InAlAsSb in R3m, -2.4% biaxial strain in the (0001) plane by PET-OMAD-S (machine-learned potential) (remark: without LO-TO splitting) => ω_max(Γ) 347 cm^-1